DFT results

crystal; symmetry; case; theory; result
Cu (copper); Fm-3m; atomic bromine adsorbed on the (111) surface, Br in a mid-terrace hcp site on unreconstructed vicinal (332), coordinated to 3 terrace Cu, close-packed B-type steps (triangular microfacet), terrace width 11.7 Å, one Br per 7.6 Å of step; PBEsol; "height relative to the unrelaxed terrace 1.96 Å; shortest Br-Cu interatomic distance 2.47 Å"
Ru (elemental ruthenium); P6_3/mmc; Mn solute atom at the (0001) surface, Mn adsorbed in an hcp hollow on the terrace, one atom per 8.1 Å of close-packed B-type step ({111}-like microfacet), unreconstructed stepped (01-19) surface, alternating A- and B-type steps, average terrace width 10.5 Å; PBEsol; "height relative to the unrelaxed terrace 1.83 Å; shortest Mn-Ru interatomic distance 2.46 Å"
W (wolfram); Im-3m; Mn solute atom at the (110) surface, one terrace-adsorbed Mn atom per 8.2 Å of ledge, on an unreconstructed vicinal (5 4 -1) face with ledges along [1-11] and terraces 11.6 Å across; PBEsol; "height relative to the unrelaxed terrace 1.83 Å; shortest Mn-W interatomic distance 2.47 Å"